Calculated properties

r2SCAN meta-GGA run on Nb2CN [I41/amd] finished: bulk modulus = 305 GPa
r²SCAN+rVV10 run on SrHgO2 [R-3m] finished: bulk modulus = 66 GPa